DFT results

Formula  Case  Functional  Remark  Result
amorphous In-Ga mixed oxide with a molar In-to-Ga ratio of 1:5  Ga atom (bonded to 5 O; 3.88 Å from the defect) (the lower in coupling of 2 such) at an O vacancy (charge 0; the missing O was bonded to 3 Ga; nearest metals Ga at 1.4 Å, Ga at 1.6 Å, Ga at 2.8 Å, Ga at 3.2 Å and Ga at 3.4 Å)  LAK on r2SCAN geometries  such values missed their lab check; a learned potential made the glass  nuclear quadrupole coupling constant C_Q of ⁷¹Ga 6.8 MHz
amorphous In-Ga mixed oxide with a molar In-to-Ga ratio of 2:1  Ga atom (neighbours O at 1.88, 1.91, 1.96 and 2.21 Å; H at 1.56 Å; nearest metal Ga at 2.79 Å; 1.56 Å from the defect) at interstitial H (charge -1; as H on metal; nearest metals Ga at 1.6 Å, In at 2.1 Å, Ga at 3.0 Å, Ga at 3.1 Å and Ga at 3.4 Å)  LAK on r2SCAN geometries  such values missed their lab check; a learned potential made the glass; usually not the lowest form at this charge  nuclear quadrupole coupling constant C_Q of ⁷¹Ga 12.6 MHz; asymmetry parameter of the nuclear quadrupole interaction 0.68
amorphous 2:3:1 indium-gallium-zinc oxide  Ga atom (bonded to 4 O; 3.57 Å from the defect) at an O vacancy holding two H (charge 0; as two H on metals; the missing O was bonded to 1 In, 2 Ga and 1 Zn; nearest metals Ga at 2.0 Å, Ga at 2.2 Å, In at 2.3 Å, Zn at 2.8 Å and Ga at 3.4 Å)  DFT (r2SCAN)  such values missed their lab check; a learned potential made the glass  nuclear quadrupole coupling constant C_Q of ⁷¹Ga -8.6 MHz; asymmetry parameter of the nuclear quadrupole interaction 0.70
amorphous Ga-Zn oxide (Ga:Zn = 1:1)  Ga atom (bonded to 4 O; 3.87 Å from the defect) at interstitial H (charge -1; as H on metal; nearest metals Zn at 1.7 Å, Zn at 1.7 Å, Ga at 3.1 Å, Ga at 3.2 Å and Ga at 3.4 Å)  HSE06 on r2SCAN geometries  such values missed their lab check; a learned potential made the glass; usually not the lowest form at this charge  nuclear quadrupole coupling constant C_Q of ⁷¹Ga -12.0 MHz
amorphous In-Ga mixed oxide with a molar In-to-Ga ratio of 1:2  Ga atom (neighbours O at 1.78, 1.79, 1.83 and 1.93 Å; nearest metal In at 3.02 Å; 2.43 Å from the defect) at interstitial H (charge +1; as a hydroxyl; nearest metals Ga at 2.2 Å, Ga at 2.4 Å, Ga at 2.7 Å, Ga at 2.7 Å and Ga at 2.8 Å)  LAK on r2SCAN geometries  such values missed their lab check; a learned potential made the glass; includes a lasting rearrangement of the glass  nuclear quadrupole coupling constant C_Q of ⁷¹Ga 29.8 MHz; asymmetry parameter of the nuclear quadrupole interaction 0.18
amorphous Ga2O3  Ga atom (bonded to 5 O; to 6 O without the defect; 3.26 Å from the defect) at interstitial H (charge -1; as a hydroxyl; nearest metals Ga at 2.5 Å, Ga at 2.5 Å, Ga at 2.7 Å, Ga at 2.9 Å and Ga at 3.1 Å)  LAK on r2SCAN geometries  such values missed their lab check; a learned potential made the glass; metals trap two of the electrons  nuclear quadrupole coupling constant C_Q of ⁷¹Ga -6.6 MHz
amorphous Ga-Zn mixed oxide with a molar Ga-to-Zn ratio of 5:1  Ga atom (bonded to 4 O; 3.75 Å from the defect) at an O vacancy holding two H (charge +2; as one H on metal and a hydroxyl; the missing O was bonded to 3 Ga; nearest metals Ga at 1.8 Å, Ga at 1.8 Å, Ga at 2.5 Å, Ga at 3.3 Å and Ga at 3.4 Å)  DFT (r2SCAN)  such values missed their lab check; a learned potential made the glass  nuclear quadrupole coupling constant C_Q of ⁷¹Ga 13.2 MHz; asymmetry parameter of the nuclear quadrupole interaction 0.89
amorphous In-Ga-Zn oxide (In:Ga:Zn = 1:3:6)  Ga atom (bonded to 4 O; 3.58 Å from the defect) at an O vacancy (charge +2; the missing O was bonded to 4 Zn; nearest metals Zn at 2.4 Å, Zn at 2.8 Å, Zn at 3.0 Å, Zn at 3.1 Å and Ga at 3.6 Å)  LAK on r2SCAN geometries  such values missed their lab check; a learned potential made the glass; includes a lasting rearrangement of the glass  nuclear quadrupole coupling constant C_Q of ⁷¹Ga 17.7 MHz
amorphous In-Ga-Zn oxide (In:Ga:Zn = 1:2:1)  Ga atom (bonded to 5 O; 3.95 Å from the defect) at interstitial H (charge -1; as H on metal; nearest metals Zn at 1.6 Å, Ga at 1.8 Å, Ga at 2.6 Å, Ga at 3.2 Å and In at 3.2 Å)  LAK on r2SCAN geometries  such values missed their lab check; a learned potential made the glass; usually not the lowest form at this charge; includes a lasting rearrangement of the glass  nuclear quadrupole coupling constant C_Q of ⁷¹Ga -18.1 MHz
amorphous 1:4:1 indium-gallium-zinc oxide  Ga atom (bonded to 4 O at 1.81 to 1.89 Å), defect-free, melt-quenched sample 4  LAK on r2SCAN geometries  such values missed their lab check; a learned potential made the glass  nuclear quadrupole coupling constant C_Q of ⁷¹Ga 18.2 MHz
amorphous In-Ga mixed oxide with a molar In-to-Ga ratio of 1:1  Ga atom (bonded to 4 O at 1.82 to 2.01 Å), defect-free, melt-quenched sample 7  r2SCAN with semicore states  such values missed their lab check; a learned potential made the glass  nuclear quadrupole coupling constant C_Q of ⁷¹Ga 25.8 MHz
amorphous Ga-Zn mixed oxide with a molar Ga-to-Zn ratio of 2:1  Ga atom (bonded to 4 O at 1.82 to 1.88 Å) (the higher in coupling of 2 such), defect-free, melt-quenched sample 8  LAK on r2SCAN geometries  such values missed their lab check; a learned potential made the glass; the sign means little, as η is near 1  nuclear quadrupole coupling constant C_Q of ⁷¹Ga -13.5 MHz